Simulation summary

Calculations on ordered Hf₀.₅Ti₀.₅GeO₄ in Immm with PBE (remark: doubtful: it includes the strain energy of another functional's geometry) yield an energy of mixing from HfGeO4 and TiGeO4 in the Cmmm structure of 4.659 meV/atom.